Simulation summary

Within HISS, a substitutional nitrogen impurity (N_O) in an amorphous oxide of In and Zn in the atomic ratio 1:2 (at an O site originally bonded to Zn at 1.86 Å, Zn at 1.90 Å, Zn at 1.90 Å) (remark: a learned potential made the glass; not checked against measurements, and a related check on crystals missed; a single hole may be bound too weakly; one site in one model) is found to have an E_CBM - E(0/+) of 1.09 eV, an E_CBM - E(−/0) of 0.54 eV, an E(0/+) - E_VBM of 2.03 eV and an E(−/0) - E_VBM of 2.59 eV.
interstitial O in amorphous In-Zn oxide (In:Zn = 1:5) (at a site where it rests at charge 0 as a peroxide ion, with O bonded to Zn at 1.99 Å, In at 2.21 Å, and O bonded to Zn at 2.03 Å, In at 2.20 Å, In at 2.47 Å) was studied in HISS (remark: a learned potential made the glass; not checked against measurements, and a related check on crystals missed; a single hole may be bound too weakly; one site in one model; includes a lasting rearrangement of the glass), where its E_CBM - E(−/0) equals 0.43 eV, its E_CBM - E(2−/−) equals 1.82 eV, its E(−/0) - E_VBM equals 2.60 eV and its E(2−/−) - E_VBM equals 1.21 eV.
a single F-for-O substitution in an amorphous oxide with cation composition In:Ga:Zn = 1:3:6 (at an O site originally bonded to Ga at 1.85 Å, Zn at 1.96 Å, Zn at 2.05 Å, In at 2.63 Å) was studied in HSE06 (remark: a learned potential made the glass; not checked against measurements; one site in one model), where its E_CBM - E(−/+) equals -0.41 eV.
a substitutional chlorine impurity (Cl_O) in an amorphous oxide of In and Ga in the atomic ratio 3:1 (at an O site originally bonded to Ga at 1.89 Å, Ga at 1.98 Å, In at 2.15 Å, In at 2.45 Å) was studied in HISS (remark: a learned potential made the glass; not checked against measurements; one site in one model; the ion has left its site, so it's more like an interstitial near a neutral vacancy; includes a lasting rearrangement of the glass), where its E_CBM - E(−/+) equals -1.31 eV.
N on O's site in amorphous In-Ga-Zn oxide (In:Ga:Zn = 10:1:1) (at an O site originally bonded to Ga at 1.86 Å, In at 2.18 Å, In at 2.24 Å, In at 2.28 Å) was studied in HSE06 (remark: a learned potential made the glass; not checked against measurements, and a related check on crystals missed; a single hole may be bound too weakly; one site in one model), where its E_CBM - E(0/+) equals 0.53 eV, its E_CBM - E(−/0) equals 1.22 eV, its E(0/+) - E_VBM equals 1.59 eV and its E(−/0) - E_VBM equals 0.90 eV.
Within DD-PBE0, F occupying the oxygen site in a-InGaZnO4 (at an O site originally bonded to Ga at 2.02 Å, In at 2.11 Å, In at 2.16 Å, In at 2.29 Å) (remark: a learned potential made the glass; not checked against measurements; one site in one model) is found to have an E_CBM - E(−/+) of -1.07 eV.
hydrogen interstitial defect in amorphous In-Ga-Zn oxide of metal composition In:Ga:Zn = 3:2:1 (174-atom sample no. 2) was studied in DD-PBE0 (remark: a learned potential made the glass; not checked against measurements), where its (+1/-1) transition level below the conduction band minimum (most stable site for each charge state, hydride only for charge -1) equals -0.54 eV and its CTL (+1/-1) depth from the CBM, most stable site at each charge equals 0.01 eV.
hydrogen interstitial defect in amorphous In-Ga-Zn oxide of metal composition In:Ga:Zn = 2:1:3 (162-atom sample no. 6) was studied in r2SCAN (remark: a learned potential made the glass; not checked against measurements; the RPA puts such levels lower in energy), where its (+1/-1) transition level below the conduction band minimum (most stable site for each charge state, hydride only for charge -1) equals -1.26 eV.
Within HSE06, oxygen interstitial defect in amorphous In-Ga-Zn oxide of metal composition In:Ga:Zn = 2:3:1 (at a site where it rests at charge 0 as a peroxide ion, with O bonded to Ga at 1.94 Å, In at 2.12 Å, and O bonded to Ga at 2.00 Å, In at 2.61 Å) (remark: a learned potential made the glass; not checked against measurements, and a related check on crystals missed; a single hole may be bound too weakly; one site in one model; includes a lasting rearrangement of the glass) is found to have an E_CBM - E(−/0) of 1.13 eV, an E_CBM - E(2−/−) of 1.84 eV, an E(−/0) - E_VBM of 1.47 eV and an E(2−/−) - E_VBM of 0.76 eV.
H at an interstitial site in amorphous Ga-Zn oxide (Ga:Zn = 1:1 at. ratio) (162-atom sample no. 4) was studied in HISS (remark: a learned potential made the glass; not checked against measurements), where its (+1/-1) transition level below the conduction band minimum (most stable site for each charge state, hydride only for charge -1) equals 0.03 eV and its CTL (+1/-1) depth from the CBM, most stable site at each charge equals 0.03 eV.
Within DD-PBE0, a single Cl-for-O substitution in an amorphous oxide with cation composition In:Ga:Zn = 2:1:1 (mean over sites) (remark: a learned potential made the glass; not checked against measurements; some of its traps are shallow in r2SCAN, and may ionise in a larger cell) is found to have an E_CBM - E(−/+) of -0.27 eV.
single hydrogen atom at an oxygen vacancy site in amorphous In-Ga-Zn oxide, cation ratio In:Ga:Zn = 1:1:4 (mean over 3 sites with 1 Ga + 2 Zn around the site) was studied in HSE06 (remark: a learned potential made the glass; not checked against measurements; the RPA puts such levels lower in energy; some of its traps are shallow in r2SCAN, and may ionise in a larger cell), where its E_CBM - E(−/+) equals -0.59 eV and its depth of the ε(+1/-1) transition level below the CBM, after any downhill hop at each charge equals -0.69 eV.
Within HSE06 (relaxed in HSE06), hydrogen interstitial defect in amorphous In-Ga-Zn oxide of metal composition In:Ga:Zn = 1:2:1 (171-atom sample no. 5) (remark: a learned potential made the glass; not checked against measurements; the RPA puts such levels lower in energy) is found to have a (+1/-1) transition level below the conduction band minimum (most stable site for each charge state, hydride only for charge -1) of -0.32 eV and a CTL (+1/-1) depth from the CBM, most stable site at each charge of 0.00 eV.
N on O's site in amorphous In-Zn oxide (In:Zn = 2:1) (at an O site originally bonded to In at 2.04 Å, In at 2.05 Å, In at 2.11 Å) was studied in HSE06 (remark: a learned potential made the glass; not checked against measurements, and a related check on crystals missed; a single hole may be bound too weakly; one site in one model; includes a lasting rearrangement of the glass), where its E_CBM - E(0/+) equals 0.68 eV and its E(0/+) - E_VBM equals 1.21 eV.
interstitial O in amorphous Ga2O3 (at a site where it rests at charge 0 as a peroxide ion, with O bonded to Ga at 1.92 Å, Ga at 2.08 Å, and O bonded to Ga at 1.89 Å, Ga at 2.10 Å) was studied in HSE06 (remark: a learned potential made the glass; not checked against measurements, and a related check on crystals missed; the RPA puts such levels lower in energy; one site in one model; includes a lasting rearrangement of the glass), where its E_CBM - E(2−/0) equals 1.67 eV.
a substitutional nitrogen impurity (N_O) in an amorphous oxide of In and Zn in the atomic ratio 1:3 (at an O site originally bonded to Zn at 1.99 Å, Zn at 2.02 Å, In at 2.13 Å, In at 2.30 Å) was studied in r2SCAN (remark: a learned potential made the glass; not checked against measurements, and a related check on crystals missed; a single hole may be bound too weakly; one site in one model; the holes would rather be in the valence band), where its E_CBM - E(0/+) equals 1.18 eV and its E(0/+) - E_VBM equals -0.17 eV.
Within DD-PBE0, oxygen interstitial defect in amorphous In-Ga-Zn oxide of metal composition In:Ga:Zn = 3:1:2 (at a site where it rests at charge 0 as a peroxide ion, with O bonded to Ga at 1.86 Å, In at 2.27 Å, and O bonded to Zn at 2.02 Å, In at 2.32 Å) (remark: a learned potential made the glass; not checked against measurements, and a related check on crystals missed; one site in one model) is found to have an E_CBM - E(2−/0) of 0.83 eV and an E(2−/0) - E_VBM of 2.27 eV.
Within DD-PBE0, a substitutional nitrogen impurity (N_O) in an amorphous oxide of In and Ga in the atomic ratio 1:2 (at an O site originally bonded to Ga at 1.79 Å, Ga at 1.83 Å) (remark: a learned potential made the glass; not checked against measurements, and a related check on crystals missed; one site in one model) is found to have an E_CBM - E(−/+) of 1.32 eV and an E(−/+) - E_VBM of 2.75 eV.
Within HISS, a single N-for-O substitution in an amorphous oxide with cation composition In:Ga:Zn = 5:1:3 (mean over sites) (remark: a learned potential made the glass; not checked against measurements, and a related check on crystals missed; a single hole may be bound too weakly) is found to have an E_CBM - E(0/+) of 0.98 eV, an E_CBM - E(−/0) of 0.83 eV, an E(0/+) - E_VBM of 2.04 eV and an E(−/0) - E_VBM of 2.18 eV.
Within HSE06, a single N-for-O substitution in an amorphous oxide with cation composition In:Ga:Zn = 2:2:1 (at an O site originally bonded to In at 2.05 Å, In at 2.07 Å, In at 2.14 Å) (remark: a learned potential made the glass; not checked against measurements, and a related check on crystals missed; the RPA puts such levels lower in energy; one site in one model) is found to have an E_CBM - E(−/+) of 0.65 eV.
Within rev-vdW-DF2, Pd_ad on free-standing ML h-BN (remark: the electrons may not be bound; the conduction band edge is a weakly bound state; such values missed their lab check) is found to have an E_CBM - E(−/0) of 0.32 eV.
Within r2SCAN, oxygen vacancy in amorphous indium–gallium oxide (In:Ga atomic ratio 1:1) (180-atom sample no. 5) (remark: a learned potential made the glass; not checked against measurements; the RPA puts such levels lower in energy) is found to have a CTL (+2/0) depth from the CBM, most stable site at each charge of -0.55 eV.
Within r2SCAN, O at an interstitial site in amorphous In-Zn oxide (In:Zn = 1:1 at. ratio) (at a site where it rests at charge 0 as a peroxide ion, with O bonded to Zn at 2.01 Å, Zn at 2.09 Å, In at 2.22 Å, and O bonded to In at 2.15 Å, In at 2.46 Å) (remark: a learned potential made the glass; not checked against measurements, and a related check on crystals missed; the RPA puts such levels lower in energy; one site in one model) is found to have an E_CBM - E(2−/0) of 0.64 eV.
a peroxide center from intrinsic hole trapping (q = +2) in amorphous indium-gallium-zinc oxide with a metal atom ratio of 4:1:1 (on atoms within a few Å of an O site at the top of the valence band, originally bonded to Ga at 1.83 Å, Zn at 1.94 Å, Zn at 2.10 Å, In at 2.17 Å) was studied in HSE06 (relaxed in HSE06) (remark: a learned potential made the glass; not checked against measurements, and a related check on crystals missed; one site in one model), where its E_CBM - E(0/2+) equals 1.34 eV and its E(0/2+) - E_VBM equals 0.93 eV.